OH-terminated m-ZrO₂(001) (7.5 bridging OH nm⁻²), C atom (in C3H9Si; bonded to 3 H and Si; one of 3 alike) of the adsorbed product of the step O-H* + SiMe3(NMe2) → O-SiMe3* + HNMe2, surface coverage 0.93 nm⁻²
functional: r2SCAN on r2SCAN+rVV10 geometries
remark: the product may have lower forms
initial-state Bader charge of C (no core hole): -0.71 e
Bader charge on C in the core-hole state, including the charge of the hole: -1.41 e
adsorbate's uptake of Bader electrons in response to core ionisation (overstates the charge transfer): 0.10
range (max − min) of C 1s shifts over like atoms in the initial-state approximation: 0.07 eV

amorphous HfO2 with 6.7 F per nm², C atom (bonded to 3 H and In; C-In 2.19 Å) of intact adsorbed InMe3, coverage 0.84 per nm²
functional: r2SCAN on r2SCAN+rVV10 geometries
remark: one small patch, and a learned potential made the glass; the surface is metastable, as it has a lower form
initial-state Bader charge of C (no core hole): -0.47 e
Bader charge on C in the core-hole state, including the charge of the hole: -1.21 e
adsorbate's uptake of Bader electrons in response to core ionisation (overstates the charge transfer): 0.12

α-cristobalite SiO₂(101) surface with 4.9 single silanol groups per nm², C atom (in C4H12NO3Si; bonded to 3 H and C; C-C 1.52 Å) of the adsorbed product of the step O-SiH2(NEt2)* + O3 → O-SiH2(NEtCHMe-OOOH)* (earlier: SiH2(NEt2)2 binds at O-H and loses NEt2 as HNEt2), surface coverage 0.61 nm⁻²
functional: r2SCAN on r2SCAN+rVV10 geometries
remark: the product may have lower forms
initial-state Bader charge of C (no core hole): 0.04 e
Bader charge on C in the core-hole state, including the charge of the hole: -1.12 e
adsorbate's uptake of Bader electrons in response to core ionisation (overstates the charge transfer): 0.05

bare β-Si3N4(0001), C atom (bonded to 3 H and C; 3.3 Å above the adsorbate-free surface's top heavy atom; one of 5 alike) of intact adsorbed SiH2(NHtBu)2, coverage 0.67 per nm²
functional: r2SCAN on r2SCAN+rVV10 geometries
remark: the surface is metastable, as it has a lower form; partly dissociated, with a bond stretched by over 18%; at best metastable, as a reacted form is lower
initial-state Bader charge of C (no core hole): -0.01 e
Bader charge on C in the core-hole state, including the charge of the hole: -1.10 e
adsorbate's uptake of Bader electrons in response to core ionisation (overstates the charge transfer): 0.13
range (max − min) of C 1s shifts over like atoms in the initial-state approximation: 0.26 eV

bare (110)-oriented tantalum surface, C atom (in C4F2; bonded to F and C, and to 3 Ta of the surface) of reacted hexafluorobutadiene (split into 4 × F (on Ta) and C4F2 (on Ta)), surface coverage 0.81 nm⁻²
functional: r2SCAN on r2SCAN+rVV10 geometries
remark: other products may be lower
initial-state Bader charge of C (no core hole): -0.06 e
Bader charge on C in the core-hole state, including the charge of the hole: -0.72 e
adsorbate's uptake of Bader electrons in response to core ionisation (overstates the charge transfer): 0.92

SH- and H-passivated Ge(100)-2×1 (one of each per dimer, SH lining one side of the row and H the other), C atom (in C6H18HfN3; bonded to 3 H and N; one of 6 alike) of the adsorbed product of the step S-H* + Hf(NMe2)4 → S-Hf(NMe2)3* + HNMe2, surface coverage 0.78 nm⁻²
functional: r2SCAN on r2SCAN+rVV10 geometries
remark: the product may have lower forms
initial-state Bader charge of C (no core hole): 0.40 e
Bader charge on C in the core-hole state, including the charge of the hole: -0.73 e
adsorbate's uptake of Bader electrons in response to core ionisation (overstates the charge transfer): 0.13
range (max − min) of C 1s shifts over like atoms in the initial-state approximation: 0.22 eV